Calculations on ScIn5B2N8 (P3m1) with DFT (r2SCAN) yield a calculated lowest direct bandgap of 0.498 eV.
Calculations on HgMg4Se2Te3 (R3m) (-0.8% uniaxial strain along [11-20]) with hybrid DFT (HSE06) yield a calculated lowest direct bandgap of 1.520 eV and a hole conductivity effective mass (directional harmonic mean) of 0.313 m0.
With hybrid DFT (HSE06), we obtain for chalcopyrite ZnSnSb2 (+1.5% uniaxial strain along [100]) a calculated lowest direct bandgap of 0.432 eV, an energy relative to the unstrained structure of 1.086 meV/atom and a uniaxial normal stress (compression negative) of 0.747 GPa. Measurements on unstrained ZnSnSb2 (chalcopyrite, I-42d) find a band gap of 0.4 eV (298 K).
Calculations on CH3N3O2S (P-1) with HISS yield a calculated lowest direct bandgap of 6.522 eV.